{"formula": "RbBe2InCl6", "sg": "C2/c", "xc": "r2SCAN+rVV10", "E_f [eV per atom]": -1.65}
{"formula": "ScAgZn4", "sg": "F-43m", "xc": "DFT (r2SCAN)", "E_f [eV per atom]": -0.19}
{"formula": "CuNiP2O7", "sg": "C2", "xc": "r2SCAN+U", "E_f [eV per atom]": -2.00}
{"formula": "ScZrFeGe2", "sg": "C2/m", "xc": "DFT (r2SCAN)", "E_f [eV per atom]": -0.68}
{"formula": "Hf2VAl3", "sg": "P6_3/mmc", "xc": "DFT (r2SCAN)", "E_f [eV per atom]": -0.46}
{"formula": "MgHgSe2", "sg": "P21/m", "xc": "r2SCAN+rVV10", "E_f [eV per atom]": -0.81}
{"formula": "PbMnIn2Br6", "sg": "P21/c", "xc": "r2SCAN+U+rVV10", "E_f [eV per atom]": -0.95}
{"formula": "SrAuZn2Sn", "sg": "I4mm", "xc": "DFT (r2SCAN)", "E_f [eV per atom]": -0.49}